First-principles data

Q: What does PET-OMAD-S (machine-learned potential) give for ordered In₀.₁₂₅Ga₀.₇₅Al₀.₁₂₅N (#111)?
A: The cell volume per atom is 11.7 A^3/atom.